C on O's site with added H near the interface of amorphous SiO2 on amorphous InGaZnO4 (model 2), 3.4 Å into the amorphous InGaZnO4 from interface 2 / HSE06 hybrid DFT (remark: one site in one model) / total spin magnetic moment (q = -1): 0.00 μB
a-ZrO2/a-SiO2 interface with a nearby oxygen vacancy, 2.7 Å into the amorphous SiO2 from interface 2, at a site bonded to 2 Si / HSE06 hybrid DFT (remark: one site in one model) / total spin magnetic moment (q = +1): 1 μB / shortest Si-Si distance across the vacancy in charge state +1: 4.53 Å / maximum Hirshfeld spin moment on a single atom (Si), charge state +1: 0.66 μB